Simulation summary

Se2S in C2 by PBE+D3(BJ) (remark: doubtful: the cell and its end members may not have kept one structure) => alloy formation energy referenced to the P3221 phases of selenium and sulfur 22.46 meV/atom
SeS5 in C2 by DFT-LDA (remark: doubtful: it relaxed to a cell whose proportions differ from the given one's by over 8%) => alloy formation energy referenced to the P3221 phases of selenium and sulfur 15.43 meV/atom